product-side complex on the gas-phase ligand-exchange pathway from Al(CH3)2Cl + BCl3 to Al(CH3)Cl2 + BCl2CH3, multiplicity: singlet | ωB97X-D3(BJ) | B–C distance (bond formed in the reaction): 1.57 Å | B-C Mayer bond order (bond formed by the reaction): 1.28